Simulation summary

- SnGe7C2 in I-4m2, +0.75% uniaxial strain along [100]: GFN1-xTB (tight binding) N(E) within ~0.2 eV of E$_{F}$ 0.199 states/eV per atom, strain energy -0.230 meV/atom, uniaxial stress (+ tensile, − compressive) -0.059 GPa
- ZnPt4Ni2Pd2 in Imm2: DFT (PBEsol) N(E) within ~0.2 eV of E$_{F}$ 1.226 states/eV per atom, spin polarization around the Fermi energy -15.57 %, maximum local spin moment 0.398 μ_B
- orthorhombic W$_{3}$BC$_{3}$ in Imm2: DFT (r2SCAN) N(E) within ~0.2 eV of E$_{F}$ 0.491 states/eV per atom
- cubic Li$_{2}$ZnSn in F-43m: DFT (LDA) N(E) within ~0.2 eV of E$_{F}$ 0.083 states/eV per atom
- Au in Fm-3m, +2.4% uniaxial strain along [110], other dimensions held: WC N(E) within ~0.2 eV of E$_{F}$ 0.295 states/eV per atom, ⟨v$_{F}$⟩ 13.15 10⁵ m/s
- orthorhombic Ru$_{2}$Ni$_{3}$Ag$_{3}$ in Pmm2: DFT (r2SCAN) N(E) within ~0.2 eV of E$_{F}$ 0.772 states/eV per atom, spin polarization around the Fermi energy -61.35 %, maximum local spin moment 1.926 μ_B
- Ti$_{4}$Se$_{3}$Te$_{5}$, 2D sheet, in the unit cell of Zr$_{4}$Se$_{3}$Te$_{5}$: DFT (LDA) N(E) within ~0.2 eV of E$_{F}$ 0.558 states/eV per atom
- rhombohedral Ti$_{3}$Se$_{5}$Te in R3: rev-vdW-DF2 N(E) within ~0.2 eV of E$_{F}$ 0.393 states/eV per atom
- tetragonal Ta$_{4}$VMn$_{5}$ in P4/mmm: r2SCAN+rVV10 N(E) within ~0.2 eV of E$_{F}$ 0.240 states/eV per atom
- 2H-niobium(IV) selenide, uniaxial strain ε = +1.5% along [1-100]: DFT (LDA) N(E) within ~0.2 eV of E$_{F}$ 0.971 states/eV per atom
- tetragonal Cd$_{2}$LaInSi in I4mm: DFT (PBEsol) N(E) within ~0.2 eV of E$_{F}$ 0.526 states/eV per atom
- tetragonal Co$_{4}$CuAg in P4/mmm: optB88-vdW N(E) within ~0.2 eV of E$_{F}$ 0.946 states/eV per atom, spin polarization around the Fermi energy -64.47 %, maximum local spin moment 1.585 μ_B